Calculated properties

A neutral Sn-on-In antisite (site 4 of 5) in MgIn12Sn3 in P4/mmm (32-atom cell, from the pure elements) was studied in PET-OMAD-S (machine-learned potential) (remark: doubtful: it relaxed to a cell whose proportions differ from the given one's by over 8%), where its defect formation enthalpy ΔHf equals 0.0 eV.

The neutral F interstitial in Si3C2Ge in #115 (48-atom cell, from the pure elements) was studied in r2SCAN (remark: doubtful: the cell, or its vacuum, may be too small for this result), where its defect formation enthalpy ΔHf equals -1.9 eV.

Within SCAN+rVV10, a substitutional Au impurity at the Cu site in CuAg3F8 in #166 (1 in 4) (remark: doubtful: it includes the strain energy of another functional's geometry) is found to have a substitution energy E_sub of 5.3 eV.

Within LDA, CoFe11 in #187 is found to have an average DOS within approximately ±0.4 eV of the Fermi level of 1.293 states/eV per atom.

Within PBEsol, CrMo3Ta2C6 in #156 is found to have an average DOS within approximately ±0.4 eV of the Fermi level of 0.439 states/eV per atom.

A substitutional P impurity at the Se site in NpOSe in #129 (1 in 8) was studied in PET-OMat-S (machine-learned potential), where its substitution energy E_sub equals 1.7 eV.

Within MACE-MPA-0+D3(BJ) (machine-learned potential), a neutral O vacancy (next to 6 Zn) in MgZn2O3 in P-3m1 (24-atom cell, from the pure elements) is found to have a defect formation enthalpy ΔHf of 4.9 eV.

Cu3Ir2 in #166 was studied in r2SCAN, where its cell parameter a equals 2.664 angstrom, its lattice parameter c equals 31.37 angstrom, its crystallographic density Dx equals 14.85 g/cm³, its nearest-neighbor distance averaged over all atoms equals 2.561 angstrom and its minimum interatomic distance equals 2.509 angstrom.